Calculated properties

Formula, Symmetry, Method, Result
Rh3VZn2, "Cmmm, no. 65", r2SCAN, ρλ along the worst axis 45.6 ×10⁻¹⁶ Ω m²
Fe2La6Zn, "Immm, no. 71", r2SCAN, ρλ along the worst axis 43.1 ×10⁻¹⁶ Ω m²; transport spin polarisation 14 %
BiC2Hf4Te, "P-6m2, no. 187", r2SCAN, ρλ along the worst axis 46.4 ×10⁻¹⁶ Ω m²
B2CLu, "Pbam, no. 55", r2SCAN, ρλ along the worst axis 28.9 ×10⁻¹⁶ Ω m²